First-principles data

crystal, space group, system, functional, result
SiO2, Ibam, -, r²SCAN, cell parameter a 4.849 Å; lattice constant b 10.77 Å; c 8.929 Å
Al8P6AsSb, Amm2, -, GGA-PBEsol, cell parameter a 7.896 Å; lattice constant b 7.891 Å; c 11.15 Å
La2TaNbO8, P2, "La-site Zr (site 1 of 2), 1 in 4", r²SCAN, "cell parameter a 5.223 Å; lattice constant b 5.531 Å; c 5.439 Å; ⟨d_NN⟩ (dopant site, 8-fold coordination) 2.272 Å; ΔV_atom/V_atom -5.501 %"
Cs2MnCl4, C2/m, -, GGA-PBEsol, cell parameter a 7.139 Å; lattice constant b 7.139 Å; c 9.062 Å